{"formula": "CdZn3S3Se", "sg": "Pmm2", "case": "As substituting for Se, 1 in 4", "xc": "vdW-DF", "remark": "doubtful", "total spin moment per cell [μ_B]": 0.259, "maximum spin magnetic moment on a single atom [μ_B]": 0.094}